[r2SCAN+D4] ZrSiTe (space group P4/nmm): density = 6.05 g/cm3, D(EF) = 0.22 per eV per atom [observed: density = 6.309 g/cm³ (tetragonal, X-ray density from lattice parameters)]
[r2SCAN+rVV10] Al2TeS2 (space group Imm2): density = 3.32 g/cm3, crystal binding energy relative to isolated atoms = 4.18 eV atom⁻¹
[r2SCAN+rVV10] PtGeS (space group Pca21): density = 9.79 g/cm3, energy relative to the most stable decomposition products = -232 meV/atom, crystal binding energy relative to isolated atoms = 5.11 eV atom⁻¹
[GGA-PBEsol] LaY2Si (space group R-3m): density = 4.97 g/cm3, D(EF) = 1.03 per eV per atom
[r²SCAN] ScBeC (space group P63/mmc): density = 3.59 g/cm3, energy relative to the most stable decomposition products = 26 meV/atom, crystal binding energy relative to isolated atoms = 5.67 eV atom⁻¹, D(EF) = 0.36 per eV per atom
[r²SCAN] CoAl2 (space group Fm-3m): density = 4.24 g/cm3, energy relative to the most stable decomposition products = 250 meV/atom, crystal binding energy relative to isolated atoms = 4.16 eV atom⁻¹, D(EF) = 0.63 per eV per atom
[r2SCAN+rVV10] TlTcO4 (space group Pnma): density = 6.12 g/cm3, energy relative to the most stable decomposition products = -124 meV/atom, crystal binding energy relative to isolated atoms = 4.87 eV atom⁻¹
[r²SCAN] BaRh2C (space group P4/mmm): density = 7.25 g/cm3, energy relative to the most stable decomposition products = -26 meV/atom, crystal binding energy relative to isolated atoms = 5.30 eV atom⁻¹, D(EF) = 0.31 per eV per atom